DFT results

compound & space group & system & functional & remark & result \\
\hline
CdBeTe2 & I-42d & - & r2SCAN+rVV10 & - & magnetic moment 0.00 Bohr magnetons per atom \\
Ti2SiSeS & No. 129 & - & r2SCAN & - & magnetic moment 0.00 Bohr magnetons per atom \\
BaMgGeO4 & No. 173 & (11-20) facet & r2SCAN & perhaps lowered by a distortion & γ_surf 1.09 J/m² \\
rocksaline MgWN2 & - & (0001) facet & r2SCAN+rVV10 & - & γ_surf 2.92 J/m² \\
BaCa2O3 & P-3m1 & (01-11) surface & r2SCAN & - & γ_surf 0.64 J/m² \\
La4Cu3RhO12 & No. 14 & - & r2SCAN & - & magnetic moment 0.00 Bohr magnetons per atom \\
chalcopyrite BeSiAs2 & I-42d & (110) surface, slab: large & the study of adsorption in HSE06+D4 (starting from r2SCAN's structures) & - & adsorption energy ΔE_H calculated with HSE06+D4 -0.34 eV \\
CsIr4Ge3 & No. 123 & (001) facet & r2SCAN+rVV10 & - & γ_surf 0.51 J/m² \\
BiBO3 & P213 & - & a fit to the RPA's screening (on r2SCAN's bands) & - & screening wavenumber 1.31 Å⁻¹ \\
KAg3GaTa3O12 & No. 11 & - & PBEsol & - & bulk modulus B0 189 GPa \\
Bi2Ti4O11 & C2/c & (100) surface & band alignment in G0W0 (on r2SCAN's bands) & - & G0W0 ionization potential 7.15 eV; one-shot GW electron affinity at the most stable facet 3.33 eV \\
YSn2O3Cl & No. 129 & - & r2SCAN+rVV10 & - & mean atomic volume 17.0 A^3/atom \\
Ag24BeSi7O32 & No. 146 & - & r2SCAN & - & ρ_calc 6.65 g/cc; decomposition energy ΔEd (compound minus competing phases) 51 meV/atom; cohesive energy Ec 4.20 eV atom⁻¹; DOS at the Fermi level 0.38 per eV per atom \\
Ni7CuSi4 & No. 6 & slab: large & r2SCAN & −0.39 eV and −0.69 eV on other faces & hydrogen adsorption energy calculated with the r²SCAN functional -0.63 eV \\
PtAg3 & No. 221 & - & r2SCAN & - & ρ_calc 12.95 g/cc; decomposition energy ΔEd (compound minus competing phases) 27 meV/atom; cohesive energy Ec 3.59 eV atom⁻¹; DOS at the Fermi level 0.30 per eV per atom \\
MgZnHf2N4 & No. 160 & - & r2SCAN & - & ρ_calc 8.92 g/cc; decomposition energy ΔEd (compound minus competing phases) 33 meV/atom; cohesive energy Ec 5.78 eV atom⁻¹ \\